1. gaseous SnI, name: tin monoiodide: ωB97X-D3(BJ) Sn–I distance 2.663 Å